Computed values

compound & case & theory & remark & E_max(covered) − E_max(clean) along the proposed path, each referenced to the gas [eV] \\
\hline
the reaction Nb(CH3)3Cl2* → Nb(CH3)3Cl* + Cl* on Si-terminated NbSi2(10-12) precovered with 6.5 CH3 per nm² & 1.53 nm² cell & r²SCAN+rVV10//rev-vdW-DF2 & the same calculation in rev-vdW-DF2 missed its lab check on clean surfaces' barriers; the barrier may be far too high, as the path may not begin at the reactant's lowest pose; the surface itself rearranges; the layer rearranges into a higher form than its reference, and a lower one may exist; may include a further rebuilding of the surface; no saddle was found on the path; it binds differently on the clean surface & 2.76 \\
surface Ni(PF3)4 splitting into Ni(PF3)3 and PF3, all adsorbed, on Ni/Si-terminated NiSi(111) precovered with 2.6 N(CH3)2 per nm² & supercell area of 1.54 nm² & r²SCAN+rVV10//rev-vdW-DF2 & the same calculation in rev-vdW-DF2 missed its lab check on clean surfaces' barriers; the clean surface was searched harder than the layer; no saddle was found on the path & 0.45 \\
loss of one Cl from adsorbed Mo((CH3)3CN)2Cl2 to give adsorbed Mo((CH3)3CN)2Cl and an adsorbed Cl atom on Mo(110) carrying 24.0 B per nm² & supercell area of 1.75 nm² & r²SCAN+rVV10//rev-vdW-DF2 & the same calculation in rev-vdW-DF2 missed its lab check on clean surfaces' barriers; the barrier may be far too high, as the path may not begin at the reactant's lowest pose; the search may have missed a lower arrangement of the layer; no saddle was found on the path; the clean surface's value is doubtful & 3.55 \\